Simulation summary

BaAg2SiSe2Te2 in Fmm2, (110) surface, 7.3 Å film; MACE-MPA-0 (machine-learned potential); surface energy 0.18 J/m2
AuAl (010) in Pnma, 3.5-Å-thick slab; r²SCAN+SOC; surface energy 1.21 J/m2
Mg3La2Zn3 (11-20) in R3m, 7.5-Å-thick slab; DFT-r2SCAN; surface energy 0.96 J/m2
ZrAuGa (110) in Pnma, 3.4-Å-thick slab; DFT-PBEsol; surface energy 1.74 J/m2
LaIr2B2C (100) in I4/mmm, 5.8-Å-thick slab; MACE-MPA-0 (machine-learned potential); surface energy 1.90 J/m2
Mg3S2Se (100) in Immm, 3.7-Å-thick slab; MS-PBEl; surface energy 0.55 J/m2
ScCuOS (100) in P4/nmm, 7.2-Å-thick slab; r²SCAN+D3(BJ)-ATM (remark: doubtful: the cells may differ in a second way, such as a distortion that only some of them made, so their differences needn't come from the stated change); surface energy 1.01 J/m2
Hf2GaC (11-20) in P63/mmc, 8.1-Å-thick slab; DFT-PBEsol; surface energy 2.49 J/m2
Nb2VC2 in C2/m, (001) surface, 5.5 Å film; DFT-r2SCAN; surface energy 2.69 J/m2
PtGaSi (101) in P4/nmm, 10.1-Å-thick slab; HISS (remark: doubtful: it includes the strain energy of another functional's geometry); surface energy 1.12 J/m2
Cs2UO4 in I4/mmm, (100) surface, 6.6 Å film; r²SCAN+D3(BJ)-ATM; surface energy 0.62 J/m2
La6CO5 in C2/m, (010) surface, 5.5 Å film; DFT-r2SCAN; surface energy 1.23 J/m2